r2SCAN meta-GGA run on monoclinic HfO2, Ca substituting for Hf paired with W substituting for Hf (CaHf–WHf), most favourable atomic arrangement for each defect charge (remark: the supercell may bias an open shell's anisotropy; not checked against measurements) finished: lowest principal value of the elastic dipole (positive if it expands the crystal) (charge -1, Fermi level at the valence band top) = 1.2 eV, middle principal value of the elastic dipole (positive if it expands the crystal) (charge -1, Fermi level at the valence band top) = 2.8 eV, highest principal value of the elastic dipole (positive if it expands the crystal) (charge -1, Fermi level at the valence band top) = 7.8 eV
HSE06 hybrid DFT run on low quartz (SiO2), As substituting for Si paired with Ga substituting for Si (AsSi–GaSi), most favourable atomic arrangement for each defect charge (remark: the pair may not be bound; not checked against measurements) finished: lowest principal value of the elastic dipole (positive if it expands the crystal) (charge -2, Fermi level at the valence band top) = -2.0 eV, middle principal value of the elastic dipole (positive if it expands the crystal) (charge -2, Fermi level at the valence band top) = 2.2 eV, highest principal value of the elastic dipole (positive if it expands the crystal) (charge -2, Fermi level at the valence band top) = 14.4 eV
r2SCAN meta-GGA run on C-type Y2O3, Au interstitial (Au_i), in the lowest-energy configuration along its migration path (remark: a rival form or path lies close; not checked against measurements) finished: lowest principal value of the elastic dipole (positive if it expands the crystal) (charge -1, Fermi level at the valence band top) = 12.4 eV, middle principal value of the elastic dipole (positive if it expands the crystal) (charge -1, Fermi level at the valence band top) = 25.4 eV, highest principal value of the elastic dipole (positive if it expands the crystal) (charge -1, Fermi level at the valence band top) = 28.5 eV
DD-r²SCAN run on wurtzite BeO (P63mc), B on Be's site next to interstitial H, in its lowest form at each charge (remark: the pair may not be bound; not checked against measurements) finished: lowest principal value of the elastic dipole (positive if it expands the crystal) (charge +2, Fermi level at the valence band top) = -0.6 eV, middle principal value of the elastic dipole (positive if it expands the crystal) (charge +2, Fermi level at the valence band top) = -0.1 eV, highest principal value of the elastic dipole (positive if it expands the crystal) (charge +2, Fermi level at the valence band top) = 14.9 eV
DD-r²SCAN run on cubic diamond (C), substitutional Al dopant paired with a substitutional Al dopant (AlC–AlC), most favourable atomic arrangement for each defect charge finished: lowest principal value of the elastic dipole (positive if it expands the crystal) (charge +1, Fermi level at the valence band top) = 22.4 eV, middle principal value of the elastic dipole (positive if it expands the crystal) (charge +1, Fermi level at the valence band top) = 54.6 eV, highest principal value of the elastic dipole (positive if it expands the crystal) (charge +1, Fermi level at the valence band top) = 63.6 eV
DD-r²SCAN run on θ-Al2O3, Mg substituting for Al paired with N substituting for O (MgAl–NO), most favourable atomic arrangement for each defect charge (remark: the pair may not be bound; the supercell may bias an open shell's anisotropy; not checked against measurements) finished: lowest principal value of the elastic dipole (positive if it expands the crystal) (charge -1, Fermi level at the valence band top) = 7.2 eV, middle principal value of the elastic dipole (positive if it expands the crystal) (charge -1, Fermi level at the valence band top) = 10.0 eV, highest principal value of the elastic dipole (positive if it expands the crystal) (charge -1, Fermi level at the valence band top) = 13.8 eV
GGA-PBEsol run on cubic ZnS, B interstitial (B_i), in the lowest-energy configuration along its migration path (remark: a rival form or path lies close; not checked against measurements) finished: lowest principal value of the elastic dipole (positive if it expands the crystal) (charge -1, Fermi level at the valence band top) = 6.4 eV, middle principal value of the elastic dipole (positive if it expands the crystal) (charge -1, Fermi level at the valence band top) = 7.2 eV, highest principal value of the elastic dipole (positive if it expands the crystal) (charge -1, Fermi level at the valence band top) = 9.9 eV
HSE06 hybrid DFT run on MgO (Fm-3m), interstitial S, in the lowest form on its migration path (remark: a rival form or path lies close; not checked against measurements) finished: lowest principal value of the elastic dipole (positive if it expands the crystal) (charge 0) = 26.0 eV, middle principal value of the elastic dipole (positive if it expands the crystal) (charge 0) = 28.7 eV, highest principal value of the elastic dipole (positive if it expands the crystal) (charge 0) = 39.2 eV
DD-r²SCAN run on hafnon (HfSiO4), Al substituting for Si paired with a Si-on-Hf antisite (AlSi–SiHf), most favourable atomic arrangement for each defect charge (remark: the supercell may bias an open shell's anisotropy; not checked against measurements) finished: lowest principal value of the elastic dipole (positive if it expands the crystal) (charge -2, Fermi level at the valence band top) = 6.5 eV, middle principal value of the elastic dipole (positive if it expands the crystal) (charge -2, Fermi level at the valence band top) = 13.3 eV, highest principal value of the elastic dipole (positive if it expands the crystal) (charge -2, Fermi level at the valence band top) = 23.5 eV
HSE06 hybrid DFT run on zinc-blende GaAs, Ga-on-As antisite paired with O substituting for As (GaAs–OAs), most favourable atomic arrangement for each defect charge finished: lowest principal value of the elastic dipole (positive if it expands the crystal) (charge -1, Fermi level at the valence band top) = -8.9 eV, middle principal value of the elastic dipole (positive if it expands the crystal) (charge -1, Fermi level at the valence band top) = -7.6 eV, highest principal value of the elastic dipole (positive if it expands the crystal) (charge -1, Fermi level at the valence band top) = 1.9 eV
HSE06 hybrid DFT run on quartz-type GeO2, Y substituting for Ge paired with Y substituting for Ge (YGe–YGe), most favourable atomic arrangement for each defect charge (remark: depends on the cell's size; not checked against measurements) finished: lowest principal value of the elastic dipole (positive if it expands the crystal) (charge 0) = 0.4 eV, middle principal value of the elastic dipole (positive if it expands the crystal) (charge 0) = 6.2 eV, highest principal value of the elastic dipole (positive if it expands the crystal) (charge 0) = 10.1 eV
HSE06 hybrid DFT run on wurtzite AlN (P63mc), S on N's site next to Si on Al's site, in its lowest form at each charge (remark: not checked against measurements) finished: lowest principal value of the elastic dipole (positive if it expands the crystal) (charge +1, Fermi level at the valence band top) = 8.9 eV, middle principal value of the elastic dipole (positive if it expands the crystal) (charge +1, Fermi level at the valence band top) = 11.1 eV, highest principal value of the elastic dipole (positive if it expands the crystal) (charge +1, Fermi level at the valence band top) = 21.8 eV
HSE06 hybrid DFT run on m-ZrO2, C substituting for O paired with Sr substituting for Zr (CO–SrZr), most favourable atomic arrangement for each defect charge (remark: the supercell may bias an open shell's anisotropy; not checked against measurements) finished: lowest principal value of the elastic dipole (positive if it expands the crystal) (charge -1, Fermi level at the valence band top) = 11.1 eV, middle principal value of the elastic dipole (positive if it expands the crystal) (charge -1, Fermi level at the valence band top) = 22.6 eV, highest principal value of the elastic dipole (positive if it expands the crystal) (charge -1, Fermi level at the valence band top) = 30.7 eV
GGA-PBEsol run on alpha-CaF2, Cr interstitial (Cr_i), in the lowest-energy configuration along its migration path (remark: the supercell may bias an open shell's anisotropy; not checked against measurements) finished: lowest principal value of the elastic dipole (positive if it expands the crystal) (charge +3, Fermi level at the valence band top) = 14.4 eV, middle principal value of the elastic dipole (positive if it expands the crystal) (charge +3, Fermi level at the valence band top) = 20.0 eV, highest principal value of the elastic dipole (positive if it expands the crystal) (charge +3, Fermi level at the valence band top) = 22.0 eV
HSE06 hybrid DFT run on Si2N2O (Cmc21), N on O's site next to N on O's site, in its lowest form at each charge (remark: not checked against measurements) finished: lowest principal value of the elastic dipole (positive if it expands the crystal) (charge 0) = 3.4 eV, middle principal value of the elastic dipole (positive if it expands the crystal) (charge 0) = 5.5 eV, highest principal value of the elastic dipole (positive if it expands the crystal) (charge 0) = 12.5 eV
DD-r²SCAN run on zinc-blende GaP (F-43m, cubic), Sn substituting for P (SnP), most favourable atomic arrangement for each defect charge (remark: the spin is unsure; not checked against measurements) finished: lowest principal value of the elastic dipole (positive if it expands the crystal) (charge +1, Fermi level at the valence band top) = 7.0 eV, middle principal value of the elastic dipole (positive if it expands the crystal) (charge +1, Fermi level at the valence band top) = 7.0 eV, highest principal value of the elastic dipole (positive if it expands the crystal) (charge +1, Fermi level at the valence band top) = 13.9 eV
r2SCAN meta-GGA run on HfZrO4 (Pc), Sc on Hf's site next to Y on Zr's site, an ordered alloy, in its lowest form at each charge (remark: not checked against measurements) finished: lowest principal value of the elastic dipole (positive if it expands the crystal) (charge 0) = 7.5 eV, middle principal value of the elastic dipole (positive if it expands the crystal) (charge 0) = 17.3 eV, highest principal value of the elastic dipole (positive if it expands the crystal) (charge 0) = 19.9 eV
r2SCAN meta-GGA run on wurtzite GaN, Ca substituting for Ga paired with Fe substituting for Ga (CaGa–FeGa), most favourable atomic arrangement for each defect charge (remark: not checked against measurements) finished: lowest principal value of the elastic dipole (positive if it expands the crystal) (charge -1, Fermi level at the valence band top) = 12.9 eV, middle principal value of the elastic dipole (positive if it expands the crystal) (charge -1, Fermi level at the valence band top) = 14.7 eV, highest principal value of the elastic dipole (positive if it expands the crystal) (charge -1, Fermi level at the valence band top) = 15.4 eV
DD-r²SCAN run on beta-Si3N4, C substituting for Si paired with C substituting for Si (CSi–CSi), most favourable atomic arrangement for each defect charge (remark: the supercell may bias an open shell's anisotropy; not checked against measurements) finished: lowest principal value of the elastic dipole (positive if it expands the crystal) (charge +1, Fermi level at the valence band top) = -41.1 eV, middle principal value of the elastic dipole (positive if it expands the crystal) (charge +1, Fermi level at the valence band top) = -27.4 eV, highest principal value of the elastic dipole (positive if it expands the crystal) (charge +1, Fermi level at the valence band top) = -9.0 eV
r2SCAN meta-GGA run on rhombohedral LaAlO3, Cr substituting for Al (CrAl), most favourable atomic arrangement for each defect charge (remark: rough, as the host's stress is far from linear; the supercell may bias an open shell's anisotropy; not checked against measurements) finished: lowest principal value of the elastic dipole (positive if it expands the crystal) (charge +2, Fermi level at the valence band top) = 0.4 eV, middle principal value of the elastic dipole (positive if it expands the crystal) (charge +2, Fermi level at the valence band top) = 2.5 eV, highest principal value of the elastic dipole (positive if it expands the crystal) (charge +2, Fermi level at the valence band top) = 3.4 eV
r2SCAN meta-GGA run on c-Si, substitutional Al dopant paired with a substitutional Se dopant (AlSi–SeSi), most favourable atomic arrangement for each defect charge finished: lowest principal value of the elastic dipole (positive if it expands the crystal) (charge +1, Fermi level at the valence band top) = 4.8 eV, middle principal value of the elastic dipole (positive if it expands the crystal) (charge +1, Fermi level at the valence band top) = 6.3 eV, highest principal value of the elastic dipole (positive if it expands the crystal) (charge +1, Fermi level at the valence band top) = 6.3 eV
HSEsol run on wurtzite ZnO (P63mc), Os on Zn's site, in its lowest form at each charge (remark: the spin is unsure; not checked against measurements) finished: lowest principal value of the elastic dipole (positive if it expands the crystal) (charge +1, Fermi level at the valence band top) = 3.4 eV, middle principal value of the elastic dipole (positive if it expands the crystal) (charge +1, Fermi level at the valence band top) = 8.0 eV, highest principal value of the elastic dipole (positive if it expands the crystal) (charge +1, Fermi level at the valence band top) = 14.0 eV
r2SCAN meta-GGA run on zircon-type ZrSiO4, N substituting for O paired with P substituting for Si (NO–PSi), most favourable atomic arrangement for each defect charge (remark: not checked against measurements) finished: lowest principal value of the elastic dipole (positive if it expands the crystal) (charge -2, Fermi level at the valence band top) = 8.4 eV, middle principal value of the elastic dipole (positive if it expands the crystal) (charge -2, Fermi level at the valence band top) = 9.6 eV, highest principal value of the elastic dipole (positive if it expands the crystal) (charge -2, Fermi level at the valence band top) = 22.3 eV
HSE06 hybrid DFT run on rutile SnO2, Nb substituting for Sn (NbSn), most favourable atomic arrangement for each defect charge (remark: not checked against measurements) finished: lowest principal value of the elastic dipole (positive if it expands the crystal) (charge +1, Fermi level at the valence band top) = -5.4 eV, middle principal value of the elastic dipole (positive if it expands the crystal) (charge +1, Fermi level at the valence band top) = -4.2 eV, highest principal value of the elastic dipole (positive if it expands the crystal) (charge +1, Fermi level at the valence band top) = -0.6 eV
HSE06 hybrid DFT run on monoclinic Ga2O3, C substituting for O paired with Sn substituting for Ga (CO–SnGa), most favourable atomic arrangement for each defect charge (remark: not checked against measurements) finished: lowest principal value of the elastic dipole (positive if it expands the crystal) (charge +1, Fermi level at the valence band top) = -0.1 eV, middle principal value of the elastic dipole (positive if it expands the crystal) (charge +1, Fermi level at the valence band top) = 16.6 eV, highest principal value of the elastic dipole (positive if it expands the crystal) (charge +1, Fermi level at the valence band top) = 17.9 eV
r2SCAN meta-GGA run on BN (F-43m), Mg on B's site next to interstitial H, in its lowest form at each charge (remark: not checked against measurements) finished: lowest principal value of the elastic dipole (positive if it expands the crystal) (charge +1, Fermi level at the valence band top) = 28.0 eV, middle principal value of the elastic dipole (positive if it expands the crystal) (charge +1, Fermi level at the valence band top) = 28.9 eV, highest principal value of the elastic dipole (positive if it expands the crystal) (charge +1, Fermi level at the valence band top) = 33.9 eV
HSE06 hybrid DFT run on A-type La2O3, Y substituting for La paired with a native O interstitial (Y_La–O_i), most favourable atomic arrangement for each defect charge (remark: not checked against measurements) finished: lowest principal value of the elastic dipole (positive if it expands the crystal) (charge 0) = 0.7 eV, middle principal value of the elastic dipole (positive if it expands the crystal) (charge 0) = 3.7 eV, highest principal value of the elastic dipole (positive if it expands the crystal) (charge 0) = 10.3 eV
r2SCAN meta-GGA run on cubic BAs (F-43m, cubic), Be substituting for B paired with C substituting for As (BeB–CAs), most favourable atomic arrangement for each defect charge (remark: not checked against measurements) finished: lowest principal value of the elastic dipole (positive if it expands the crystal) (charge 0) = -13.4 eV, middle principal value of the elastic dipole (positive if it expands the crystal) (charge 0) = -6.5 eV, highest principal value of the elastic dipole (positive if it expands the crystal) (charge 0) = -6.5 eV
HSE06 hybrid DFT run on bixbyite In2O3 (Ia-3), C on O's site next to W on In's site, in its lowest form at each charge (remark: not checked against measurements) finished: lowest principal value of the elastic dipole (positive if it expands the crystal) (charge +3, Fermi level at the valence band top) = 0.3 eV, middle principal value of the elastic dipole (positive if it expands the crystal) (charge +3, Fermi level at the valence band top) = 5.5 eV, highest principal value of the elastic dipole (positive if it expands the crystal) (charge +3, Fermi level at the valence band top) = 7.9 eV
DD-r²SCAN run on CuAu-I ordered InGaAs2 (P-4m2), Ta on Ga's site, an ordered alloy, in its lowest form at each charge (remark: not checked against measurements) finished: lowest principal value of the elastic dipole (positive if it expands the crystal) (charge +1, Fermi level at the valence band top) = 0.2 eV, middle principal value of the elastic dipole (positive if it expands the crystal) (charge +1, Fermi level at the valence band top) = 4.9 eV, highest principal value of the elastic dipole (positive if it expands the crystal) (charge +1, Fermi level at the valence band top) = 4.9 eV
r2SCAN meta-GGA run on cubic Sc2O3 (Ia-3), N on O's site next to N on O's site, in its lowest form at each charge (remark: the supercell may bias an open shell's anisotropy; not checked against measurements) finished: lowest principal value of the elastic dipole (positive if it expands the crystal) (charge +2, Fermi level at the valence band top) = 1.1 eV, middle principal value of the elastic dipole (positive if it expands the crystal) (charge +2, Fermi level at the valence band top) = 8.4 eV, highest principal value of the elastic dipole (positive if it expands the crystal) (charge +2, Fermi level at the valence band top) = 13.0 eV